Computed values

BaNbS₃ (P6₃/mmc) by r²SCAN+rVV10 → mass per unit volume 4.66 g/cm^3, energy relative to the most stable decomposition products -3 meV/atom, E_coh per atom 5.41 eV per atom, density of states at the Fermi energy 0.26 per eV per atom
Nb₃SeI₇ (P3m1) by r²SCAN+D4 → mass per unit volume 5.92 g/cm^3, energy relative to the most stable decomposition products -32 meV/atom
PbReO₄Cl (P3m1) by DFT-r2SCAN → mass per unit volume 6.50 g/cm^3, energy relative to the most stable decomposition products 43 meV/atom, E_coh per atom 4.92 eV per atom
LiCdPS₃ (Cc) by DFT-r2SCAN → mass per unit volume 3.23 g/cm^3, energy relative to the most stable decomposition products 101 meV/atom, E_coh per atom 3.21 eV per atom
elpasolite cesium lithium lanthanum chloride by r²SCAN+rVV10 → mass per unit volume 3.47 g/cm^3, energy relative to the most stable decomposition products 14 meV/atom, E_coh per atom 4.06 eV per atom [measured: Cs2LiLaCl6 (elpasolite, Fm-3m): density 3.3 g/cm³ (single crystal, Ce-doped)]
Ba3PdGa5 (P-62m) by DFT-PBEsol → mass per unit volume 5.86 g/cm^3, density of states at the Fermi energy 0.91 per eV per atom
CsAlH4 (I41/amd) by r²SCAN+rVV10 → mass per unit volume 2.48 g/cm^3, energy relative to the most stable decomposition products -10 meV/atom, E_coh per atom 2.62 eV per atom
RbAu (rubidium auride) (P6₃/mmc) by DFT-r2SCAN → mass per unit volume 6.26 g/cm^3, density of states at the Fermi energy 0.269 per eV per atom [measured: RbAu (CsCl type, Pm-3m): density 6.78 g/cm³]